Relaxed structures from a DFT study of these cases:
- an O vacancy with added 2 H near the interface of Al2O3 on Ga-terminated GaAs(001)
- an O vacancy near the interface of Al2O3 on Ga-terminated GaAs(001)

They can include metastable forms and reference structures, such as a clean host or a free molecule. Learned potentials proposed many of the starting structures, and made any amorphous part.

A periodic cell (Al56As48Ga56H4O94, charge +2), relaxed in r2SCAN:
258
Lattice="11.3358 0 0 0 11.3358 0 -0.0466 0.1965 31.2178" pbc="T T T"
Ga 8.716 8.706 0.194
Ga 8.246 2.772 0.317
Ga 2.677 8.825 0.254
Ga 0.192 11.28 0.313
Ga 5.782 5.455 0.384
Ga 5.359 0.497 0.5
Ga 3.031 3.045 0.892
As 9.873 4.348 1.421
As 7.067 7.297 1.448
As 1.331 7.188 1.49
As 4.149 10.127 1.707
As 9.947 10.109 1.736
As 1.41 1.507 1.782
As 7.02 1.505 1.904
As 4.448 4.473 2.103
Ga 8.492 5.822 2.923
Ga 11.288 3.039 3.009
Ga 5.658 8.678 2.994
Ga 2.748 5.919 3.088
Ga 0.026 8.599 3.054
Ga 8.517 0.102 3.206
Ga 2.814 0.159 3.229
Ga 5.793 2.995 3.418
As 9.89 7.215 4.441
As 9.899 1.646 4.498
As 1.367 4.433 4.469
As 4.213 7.334 4.468
As 7.04 10.038 4.52
As 1.37 10.058 4.541
As 4.231 1.58 4.63
As 7.201 4.525 4.598
Ga 11.303 0.201 5.908
Ga 2.784 3.053 5.947
Ga 11.304 5.843 5.91
Ga 5.636 5.912 5.897
Ga 8.488 8.641 5.902
Ga 5.667 0.159 5.983
Ga 8.549 3.05 5.987
Ga 2.834 8.717 5.952
As 1.364 1.625 7.342
As 7.076 1.636 7.349
As 4.218 4.498 7.318
As 1.395 7.285 7.317
As 7.041 7.299 7.348
As 9.872 10.124 7.306
As 9.926 4.46 7.4
As 4.23 10.124 7.393
Ga 5.637 3.082 8.73
Ga 11.312 8.723 8.709
Ga 2.796 0.237 8.757
Ga 8.483 0.213 8.757
Ga 11.313 3.026 8.802
Ga 2.816 5.91 8.759
Ga 8.453 5.883 8.751
Ga 5.658 8.725 8.794
As 4.198 1.694 10.141
As 9.877 7.326 10.12
As 1.371 10.142 10.149
As 9.874 1.616 10.218
As 1.379 4.502 10.158
As 7.027 4.5 10.182
As 4.217 7.337 10.207
As 7.077 10.155 10.196
Ga 5.623 0.282 11.521
Ga 11.267 5.915 11.535
Ga 11.297 0.17 11.609
Ga 2.787 3.115 11.563
Ga 8.443 3.084 11.584
Ga 5.649 5.949 11.624
Ga 8.515 8.723 11.587
Ga 2.781 8.772 11.599
As 1.353 1.685 12.945
As 6.995 1.684 12.972
As 9.864 4.538 12.985
As 4.136 4.578 13.001
As 1.296 7.351 12.976
As 7.112 7.36 13.044
As 4.199 10.252 12.962
As 9.952 10.045 13.088
Ga 8.445 0.19 14.271
Ga 11.272 3.097 14.335
Ga 5.556 3.16 14.341
Ga 5.699 8.899 14.343
Ga 2.799 0.362 14.363
Ga 2.661 5.992 14.411
Ga 8.541 5.956 14.525
Ga -0.015 8.576 14.649
As 9.751 1.683 15.668
As 4.145 7.505 15.68
As 6.926 4.57 15.761
As 1.466 10.257 15.842
As 4.092 1.889 15.86
As 1.293 4.47 15.878
As 7.131 10.278 15.862
As 9.921 7.163 16.294
Ga 7.358 7.824 16.527
Ga 5.778 0.593 16.907
Ga 0.049 0.523 16.964
Ga 8.103 2.901 17.027
Ga 5.376 5.955 17.07
Ga 3.391 9.394 17.068
Ga 2.517 3.048 17.38
Ga 10.817 5.084 17.415
O 1.294 1.734 17.895
O 6.795 1.848 18.014
O 9.346 3.882 18.044
O 4.682 10.601 17.954
H 4.58 5.059 18.064
O 6.187 7.353 18.131
H 9.819 8.264 18.449
O 10.766 11.333 18.632
H 3.063 7.623 18.735
O 3.052 8.585 18.767
O 2.892 3.83 19.113
O 0.096 4.593 19.161
O 9.957 8.534 19.388
Al 0.97 1.001 19.454
O 1.593 10.677 19.476
Al 5.199 10.485 19.596
Al 9.943 3.498 19.67
Al 11.213 9.972 19.723
Al 6.747 1.999 19.823
Al 6.095 7.35 19.842
O 6.342 3.846 20.037
O 6.571 0.146 20.132
O 8.539 2.141 20.228
Al 4.443 3.831 20.188
Al 1.565 4.613 20.19
O 11.042 2.115 20.278
O 7.684 6.698 20.346
Al 2.54 9.432 20.312
O 5.985 9.06 20.436
O 4.758 2.072 20.545
O 4.998 6.149 20.516
O 1.809 6.35 20.562
Al 9.107 7.647 20.716
O 0.877 8.842 20.753
O 3.902 10.671 20.812
O 1.996 1.473 20.934
O 9.181 4.609 20.897
Al 7.427 4.987 20.862
Al 9.71 1.129 21.121
O 10.454 10.809 21.109
Al 3.456 6.451 21.297
O 3.522 8.257 21.325
Al 7.204 10.293 21.301
Al 3.645 1.024 21.449
O 3.22 4.513 21.424
Al 0.732 7.339 21.525
O 0.451 4.176 21.709
O 8.486 9.016 21.652
O 10.34 6.879 21.774
Al 0.83 2.402 21.931
O 8.406 0.198 22.15
Al 4.859 9.028 22.309
Al 10.22 4.896 22.363
O 6.885 5.069 22.547
Al 9.581 10.142 22.522
O 10.704 1.59 22.693
O 6.269 10.164 22.822
O 6.004 7.7 22.945
O 2.131 2.769 23.141
O 3.53 6.393 23.123
O 4.032 0.665 23.195
O 1.124 7.515 23.227
O 6.683 1.998 23.26
O 9.111 3.663 23.332
Al 2.979 4.395 23.285
Al 5.453 5.997 23.35
Al 7.336 3.665 23.552
O 10.783 9.508 23.633
O 4.709 4.273 23.66
O 3.713 9.248 23.696
Al 7.612 0.403 23.771
O 10.751 5.626 23.944
Al 7.136 8.749 23.943
Al 10.777 7.426 23.996
Al 9.912 2.299 24.094
Al 2.685 7.754 24.078
Al 5.27 1.442 24.201
O 8.396 10.09 24.175
O 1.58 0.564 24.373
Al 3.107 10.813 24.421
O 8.911 7.723 24.577
Al 0.493 10.573 24.65
Al 1.591 2.535 24.806
O 8.773 1.26 24.881
O 1.998 4.471 24.855
O 11.192 2.946 25.072
O 5.449 6.189 25.089
O 6.461 0.362 25.164
O 6.945 4.093 25.181
O 1.81 9.529 25.155
O 4.72 2.514 25.444
Al 5.161 4.322 25.43
Al 11.072 4.713 25.434
Al 9.55 9.317 25.413
O 6.252 8.897 25.548
O 2.403 7.076 25.743
O 11.06 7.924 25.734
O 4.07 11.35 25.83
O 10.613 10.721 25.882
O 9.521 5.099 26.3
Al 6.009 7.27 26.323
Al 1.354 8.342 26.433
Al 5.704 10.442 26.354
Al 7.83 1.101 26.486
O 2.097 2.201 26.492
Al 2.346 5.386 26.498
Al 9.131 7.047 26.506
Al 3.783 1.654 26.611
O 3.951 4.671 26.641
Al 7.747 4.544 26.74
O 7.491 6.467 26.779
O 0.613 5.126 26.915
O 8.925 8.875 27.008
O 8.013 2.73 27.053
O 4.781 7.207 27.581
Al 10.558 11.019 27.621
O 6.728 11.426 27.585
O 6.165 4.521 27.756
O 4.85 9.802 27.809
O 9.103 0.626 27.856
Al 0.9 2.234 27.876
O 2.158 8.965 27.88
O 0.728 0.491 28.072
O 10.717 3.083 28.089
Al 10.441 5.132 28.145
O 9.964 6.878 28.071
O 4.451 1.622 28.207
Al 4.562 5.497 28.174
O 2.748 5.622 28.436
Al 3.834 8.461 28.422
Al 9.055 2.615 28.485
O 11.066 9.608 28.507
O 8.647 4.487 28.72
Al 9.678 8.51 28.797
Al 4.873 11.249 28.797
Al 1.483 10.324 28.969
O 1.976 2.884 29.115
Al 7.743 11.42 29.244
Al 6.947 4.787 29.307
O 3.079 11.299 29.311
Al 3.24 1.732 29.542
Al 1.792 4.706 29.59
O 0.114 5.298 29.654
O 8.472 9.795 29.686
O 5.463 5.754 29.759
O 8.304 1.834 29.917
O 3.666 8.454 30.112
O 6.072 11.403 30.084
H 10.826 0.91 30.344
O 9.838 7.73 30.51
O 1.241 10.133 30.734
O 4.086 2.028 31.026
O 7.019 4.287 30.973
O 2.356 4.635 31.171
Ga 10.912 6.29 31.187

A periodic cell (Al56As48Ga56H4O94, charge +2), relaxed in r2SCAN:
258
Lattice="11.3358 0 0 0 11.3358 0 -0.0466 0.1965 31.2178" pbc="T T T"
Ga 8.662 8.688 0.208
Ga 8.161 2.76 0.312
Ga 2.602 8.79 0.255
Ga 0.138 11.259 0.295
Ga 5.68 5.484 0.371
Ga 5.28 0.482 0.49
Ga 2.961 3.033 0.875
As 9.815 4.323 1.409
As 7.015 7.287 1.447
As 1.268 7.16 1.488
As 4.095 10.1 1.694
As 9.907 10.099 1.731
As 1.359 1.486 1.772
As 6.96 1.479 1.898
As 4.379 4.466 2.083
Ga 8.46 5.819 2.901
Ga 11.256 3.034 2.993
Ga 11.33 8.598 3.039
Ga 5.628 8.679 2.987
Ga 2.71 5.918 3.083
Ga 8.489 0.103 3.196
Ga 2.786 0.152 3.209
Ga 5.76 3.003 3.383
As 9.869 7.214 4.419
As 9.887 1.642 4.489
As 1.349 4.426 4.46
As 4.198 7.325 4.461
As 7.028 10.034 4.512
As 1.355 10.05 4.522
As 4.216 1.58 4.597
As 7.182 4.521 4.567
Ga 5.673 0.182 5.949
Ga 11.319 0.209 5.89
Ga 2.797 3.055 5.922
Ga 5.65 5.917 5.879
Ga 11.309 5.869 5.879
Ga 8.497 8.648 5.884
Ga 2.832 8.727 5.93
Ga 8.552 3.072 5.958
As 1.402 1.625 7.326
As 7.096 1.653 7.317
As 4.252 4.489 7.294
As 1.406 7.298 7.305
As 7.071 7.299 7.333
As 4.24 10.143 7.348
As 9.905 10.124 7.287
As 9.947 4.487 7.358
Ga 8.533 0.244 8.702
Ga 0.029 3.074 8.735
Ga 5.688 3.095 8.72
Ga 2.861 5.92 8.708
Ga 8.518 5.91 8.739
Ga 0.017 8.753 8.717
Ga 5.683 8.758 8.727
Ga 2.85 0.248 8.75
As 4.281 1.687 10.145
As 9.944 1.667 10.133
As 1.449 4.511 10.113
As 4.265 7.362 10.132
As 9.935 7.35 10.144
As 7.113 10.188 10.111
As 7.113 4.512 10.162
As 1.436 10.167 10.165
Ga 5.742 0.285 11.527
Ga 2.861 3.124 11.523
Ga 0.069 5.952 11.516
Ga 5.735 6.013 11.529
Ga 8.519 8.797 11.527
Ga 0.046 0.298 11.553
Ga 8.561 3.1 11.552
Ga 2.864 8.756 11.581
As 10.024 4.533 12.941
As 4.258 4.625 12.862
As 4.342 10.197 12.933
As 9.937 10.217 12.938
As 1.462 1.731 12.972
As 7.155 1.695 12.976
As 1.439 7.335 13.012
As 7.132 7.435 13.003
Ga 5.689 3.234 14.183
Ga 2.96 0.315 14.283
Ga 8.659 6.018 14.289
Ga -0.017 8.808 14.34
Ga 8.587 0.276 14.405
Ga 0.136 3.223 14.421
Ga 2.915 5.933 14.424
Ga 5.708 8.857 14.46
As 7.126 4.647 15.545
As 4.321 1.85 15.604
As 1.522 10.201 15.649
As 10.044 1.745 15.806
As 10.007 7.369 15.891
As 4.238 7.454 15.864
As 7.167 10.284 15.904
As 1.609 4.476 15.971
Ga 8.349 3.102 16.871
Ga 0.805 6.581 16.927
Ga 0.384 0.47 17.017
Ga 5.885 0.716 17.012
Ga 5.868 6.087 17.021
Ga 8.368 8.625 17.247
Ga 2.48 8.608 17.268
Ga 2.99 2.79 17.437
O 6.895 7.58 17.724
O 7.169 1.889 17.757
O 1.811 1.325 18.001
O 4.669 0.59 18.36
H 5.57 5.399 18.376
O 8.735 3.772 18.527
O 0.249 10.745 18.686
O 3.574 3.768 18.826
O 2.772 9.744 18.886
O 9.015 8.978 18.99
O 11.285 5.076 19.079
H 10.897 5.961 19.094
Al 1.915 11.326 19.202
Al 6.227 7.707 19.343
Al 7.563 2.378 19.431
O 4.438 7.583 19.376
H 1.791 7.194 19.539
Al 10.55 9.654 19.572
Al 9.979 3.742 19.77
Al 4.196 9.387 19.948
Al 5.125 0.911 19.959
O 6.062 9.394 19.964
O 6.849 0.72 20.228
O 9.192 2.077 20.165
O 6.447 3.622 20.154
O 7.498 6.798 20.261
O 10.874 8.025 20.276
O 0.302 3.098 20.405
Al 4.45 3.89 20.359
Al 1.222 4.674 20.403
O 1.903 6.726 20.389
Al 8.972 7.762 20.66
O 4.141 11.02 20.791
O 1.781 0.724 20.901
Al 7.186 5.111 20.866
Al 3.725 6.834 20.942
O 4.355 2.169 20.978
O 9.049 4.755 20.956
O 10.331 10.626 21.044
O 5.067 5.608 21.06
Al 7.007 10.437 21.09
O 2.781 4.415 21.2
Al 9.656 0.897 21.277
O 3.826 8.559 21.498
O 8.237 9.109 21.548
Al 0.353 7.083 21.564
Al 0.864 2.038 21.675
Al 3.345 0.96 21.8
O 0.244 5.308 21.752
O 8.412 0.192 22.268
O 9.814 7.059 22.255
O 10.708 1.56 22.548
Al 9.878 5.147 22.515
O 6.954 5.092 22.646
Al 9.363 9.991 22.553
O 6.131 10.422 22.692
Al 4.892 9.122 22.773
O 2.044 2.584 22.87
O 3.365 6.397 22.852
Al 2.833 4.413 23.022
O 6.029 7.743 23.015
Al 5.328 5.92 23.055
O 0.954 7.64 23.134
O 6.549 1.918 23.303
O 9.009 3.604 23.349
O 3.845 0.475 23.421
O 4.555 4.208 23.409
Al 7.219 3.587 23.543
Al 7.421 0.251 23.747
O 10.615 9.546 23.682
Al 2.562 7.591 23.948
Al 9.816 2.197 24.001
Al 10.622 7.421 24.006
O 3.609 9.124 24.003
O 10.583 5.629 24.122
Al 5.163 1.338 24.238
Al 7.21 8.42 24.166
O 8.217 9.923 24.203
O 1.411 0.573 24.395
Al 2.926 10.719 24.649
Al 1.514 2.493 24.681
O 2.012 4.321 24.655
Al 0.301 10.6 24.714
O 8.665 1.162 24.828
O 8.739 7.604 24.765
O 5.217 6.137 24.869
O 11.09 2.883 24.971
O 6.336 0.27 25.207
O 6.701 4.001 25.158
Al 4.909 4.287 25.189
O 4.486 2.477 25.335
O 1.615 9.634 25.318
Al 10.765 4.585 25.489
Al 9.461 9.245 25.526
O 2.207 6.987 25.63
O 6.117 8.781 25.589
O 10.941 7.984 25.732
O 10.41 10.721 25.943
O 3.947 11.301 25.994
Al 5.718 7.125 26.221
O 1.967 2.214 26.447
O 9.273 4.984 26.382
Al 2.209 5.277 26.386
Al 1.251 8.29 26.412
Al 5.602 10.341 26.407
Al 7.732 1.018 26.464
O 3.861 4.649 26.541
Al 3.654 1.664 26.62
Al 8.844 6.946 26.585
Al 7.477 4.414 26.718
O 7.204 6.34 26.74
O 0.478 5.007 26.828
O 7.875 2.65 27.041
O 8.754 8.789 27.086
O 4.571 7.102 27.534
O 6.62 11.362 27.608
Al 10.451 10.999 27.677
Al 0.789 2.193 27.834
O 6.01 4.368 27.846
O 8.983 0.588 27.894
O 2.058 8.861 27.894
O 4.783 9.703 27.876
O 0.645 0.444 28.059
O 10.584 3.017 28.062
Al 4.435 5.385 28.15
O 9.779 6.787 28.085
O 4.34 1.619 28.211
Al 10.265 5.039 28.175
O 2.622 5.462 28.374
Al 3.734 8.379 28.447
Al 8.918 2.552 28.486
O 10.959 9.558 28.512
O 8.53 4.387 28.812
Al 9.569 8.456 28.806
Al 4.789 11.222 28.768
Al 1.401 10.262 28.948
O 1.839 2.801 29.119
Al 6.825 4.723 29.35
O 2.997 11.242 29.289
Al 7.637 11.379 29.266
Al 3.128 1.674 29.541
Al 1.67 4.618 29.568
O 0.003 5.244 29.629
O 5.359 5.745 29.748
O 8.385 9.767 29.719
O 8.193 1.789 29.941
O 3.57 8.346 30.137
O 5.967 11.378 30.083
H 10.763 0.89 30.331
O 9.771 7.698 30.516
O 1.169 10.097 30.721
O 3.989 1.992 31.018
O 6.898 4.27 31.026
O 2.247 4.598 31.148
Ga 10.845 6.252 31.175

A periodic cell (Al56As48Ga56H4O94, charge +2), relaxed in r2SCAN:
258
Lattice="11.3358 0 0 0 11.3358 0 -0.0466 0.1965 31.2178" pbc="T T T"
Ga 8.65 8.686 0.184
Ga 2.589 8.784 0.241
Ga 8.15 2.764 0.302
Ga 0.126 11.248 0.294
Ga 5.674 5.47 0.36
Ga 5.266 0.477 0.492
Ga 2.941 3.027 0.878
As 9.812 4.314 1.398
As 7.01 7.273 1.438
As 1.258 7.145 1.475
As 4.086 10.082 1.69
As 9.897 10.076 1.726
As 1.349 1.467 1.777
As 6.956 1.469 1.889
As 4.375 4.448 2.079
Ga 8.451 5.797 2.899
Ga 11.241 3.01 2.996
Ga 11.318 8.57 3.038
Ga 5.617 8.653 2.985
Ga 2.699 5.894 3.079
Ga 2.775 0.124 3.214
Ga 8.476 0.079 3.191
Ga 5.747 2.976 3.385
As 9.864 7.18 4.425
As 9.877 1.608 4.493
As 1.343 4.394 4.462
As 4.19 7.292 4.463
As 1.347 10.014 4.527
As 7.021 10.002 4.513
As 4.211 1.544 4.604
As 7.176 4.489 4.569
Ga 11.306 0.168 5.897
Ga 2.786 3.014 5.931
Ga 11.299 5.824 5.891
Ga 5.638 5.876 5.886
Ga 8.486 8.608 5.892
Ga 2.82 8.682 5.939
Ga 5.663 0.137 5.961
Ga 8.538 3.029 5.966
As 1.394 1.574 7.336
As 7.09 1.601 7.333
As 4.244 4.44 7.307
As 1.401 7.246 7.321
As 7.063 7.25 7.342
As 9.899 10.076 7.3
As 9.939 4.433 7.371
As 4.234 10.088 7.362
Ga 8.522 0.186 8.725
Ga 5.675 3.037 8.737
Ga 2.851 5.86 8.732
Ga 0.009 8.697 8.733
Ga 5.672 8.695 8.748
Ga 2.839 0.189 8.763
Ga 0.015 3.01 8.754
Ga 8.505 5.852 8.753
As 1.438 4.44 10.134
As 7.104 10.122 10.135
As 4.272 1.617 10.16
As 9.944 1.592 10.165
As 7.104 4.447 10.182
As 4.263 7.291 10.162
As 9.924 7.29 10.157
As 1.437 10.099 10.187
Ga 2.844 3.038 11.545
Ga 0.057 5.89 11.53
Ga 0.04 0.206 11.592
Ga 5.725 0.211 11.551
Ga 8.549 3.026 11.571
Ga 5.72 5.927 11.57
Ga 2.863 8.687 11.615
Ga 8.51 8.725 11.555
As 4.234 4.528 12.893
As 1.467 1.627 13.012
As 7.145 1.611 12.996
As 10.01 4.47 12.951
As 1.432 7.259 13.032
As 7.124 7.363 13.038
As 4.347 10.12 12.984
As 9.943 10.107 12.985
Ga 5.65 3.116 14.211
Ga 8.637 5.932 14.322
Ga 2.953 0.203 14.363
Ga 8.582 0.185 14.417
Ga 0.118 3.137 14.407
Ga 2.898 5.861 14.444
Ga -0.004 8.698 14.408
Ga 5.708 8.771 14.524
As 7.075 4.569 15.546
As 4.328 1.739 15.684
As 1.511 10.075 15.746
As 10.012 1.69 15.783
As 4.198 7.367 15.894
As 1.564 4.41 15.95
As 10.058 7.197 15.96
As 7.233 10.186 15.977
Ga 8.311 3.034 16.854
Ga 0.364 0.453 16.98
Ga 5.853 6.026 17.034
Ga 5.897 0.583 17.076
Ga 2.281 8.274 17.31
Ga 8.465 8.45 17.278
Ga 2.911 2.832 17.369
Ga 0.5 6.101 17.381
O 6.911 7.553 17.738
O 7.128 1.847 17.792
O 1.798 1.333 17.958
O 4.712 0.255 18.432
H 5.577 5.404 18.424
O 8.717 3.792 18.464
O 0.131 10.895 18.692
O 3.525 3.778 18.781
O 0.041 5.124 18.971
O 2.574 9.761 19.101
O 9.319 8.616 19.186
Al 1.824 11.395 19.209
O 4.386 7.662 19.313
Al 6.146 7.759 19.3
Al 7.554 2.411 19.435
H 1.907 6.98 19.394
Al 10.64 9.712 19.645
Al 10.005 3.886 19.662
Al 4.151 9.481 19.929
Al 5.114 0.881 19.968
H 1.403 8.914 20.02
O 6.056 9.42 19.987
O 6.417 3.631 20.129
O 9.166 2.177 20.177
O 6.838 0.747 20.26
Al 4.391 3.89 20.321
Al 1.241 4.688 20.305
O 2.013 6.586 20.294
O 7.322 6.831 20.291
O 0.25 3.148 20.415
O 0.515 8.6 20.362
Al 8.742 7.764 20.698
Al 7.093 5.128 20.84
O 1.766 0.781 20.898
O 4.334 2.172 20.92
O 9.021 4.878 20.877
Al 3.756 6.867 20.891
O 4.178 11.031 20.914
O 5.029 5.599 21.006
O 10.218 10.674 21.04
Al 6.949 10.487 21.143
O 2.758 4.337 21.191
Al 9.6 0.974 21.271
Al 0.516 7.149 21.49
O 3.806 8.568 21.466
O 8.144 9.139 21.621
Al 0.84 2.095 21.667
O 0.285 5.368 21.687
Al 3.322 1.012 21.817
O 10.005 7.288 21.914
O 8.372 0.248 22.278
Al 9.935 5.16 22.388
O 10.695 1.573 22.544
O 6.919 5.13 22.619
Al 9.325 10.045 22.555
Al 4.848 9.163 22.742
O 3.374 6.411 22.822
O 6.117 10.435 22.763
O 2.036 2.59 22.877
Al 2.825 4.424 22.995
O 5.983 7.776 23
Al 5.299 5.953 23.057
O 1.006 7.656 23.122
O 6.536 1.967 23.3
O 9.014 3.645 23.262
O 3.828 0.54 23.445
O 4.543 4.23 23.412
Al 7.223 3.635 23.517
O 10.618 9.568 23.643
Al 7.42 0.327 23.77
Al 10.673 7.549 23.928
Al 2.596 7.604 23.943
Al 9.809 2.254 23.973
O 10.507 5.75 23.992
O 3.586 9.167 23.985
Al 7.176 8.526 24.103
Al 5.156 1.39 24.245
O 8.224 10.011 24.216
O 1.39 0.613 24.402
O 1.983 4.373 24.625
Al 1.495 2.533 24.671
O 8.733 7.683 24.66
Al 0.291 10.635 24.698
Al 2.914 10.763 24.653
O 8.662 1.241 24.828
O 11.08 2.976 24.914
O 5.192 6.174 24.866
O 6.711 4.05 25.132
O 6.335 0.333 25.223
Al 4.913 4.323 25.189
O 1.599 9.677 25.32
O 4.499 2.52 25.359
Al 10.767 4.697 25.383
Al 9.437 9.287 25.497
O 2.214 7.027 25.622
O 6.108 8.836 25.564
O 10.931 8.012 25.691
O 10.393 10.754 25.916
O 3.938 11.339 25.999
Al 5.725 7.173 26.199
O 9.276 5.039 26.301
O 1.954 2.26 26.435
Al 2.198 5.316 26.365
Al 1.239 8.321 26.397
Al 5.595 10.383 26.402
Al 7.721 1.064 26.463
O 3.841 4.68 26.525
Al 8.861 6.982 26.518
Al 3.644 1.704 26.623
Al 7.489 4.466 26.692
O 7.217 6.39 26.692
O 0.453 5.086 26.762
O 7.863 2.695 27.031
O 8.743 8.812 27.047
O 4.577 7.134 27.519
O 6.612 11.399 27.612
Al 10.441 11.026 27.653
Al 0.78 2.216 27.824
O 6.007 4.426 27.805
O 8.978 0.622 27.872
O 2.052 8.882 27.881
O 4.78 9.732 27.867
O 0.634 0.467 28.043
O 10.583 3.059 28.03
O 9.789 6.82 28.03
Al 10.282 5.077 28.114
Al 4.423 5.417 28.128
O 4.326 1.649 28.216
O 2.607 5.483 28.362
Al 3.73 8.406 28.431
Al 8.916 2.596 28.465
O 10.948 9.579 28.48
O 8.523 4.439 28.753
Al 9.56 8.472 28.773
Al 4.783 11.249 28.764
Al 1.39 10.278 28.933
O 1.827 2.818 29.113
Al 6.819 4.75 29.319
O 2.985 11.258 29.278
Al 7.632 11.405 29.255
Al 3.112 1.688 29.542
Al 1.665 4.635 29.563
O -0.002 5.265 29.594
O 5.34 5.748 29.738
O 8.38 9.785 29.697
O 8.195 1.821 29.919
O 3.563 8.354 30.121
O 5.961 11.397 30.079
H 10.749 0.884 30.333
O 9.753 7.699 30.48
O 1.158 10.093 30.704
O 3.971 1.988 31.023
O 6.902 4.277 30.991
O 2.226 4.594 31.148
Ga 10.828 6.254 31.149
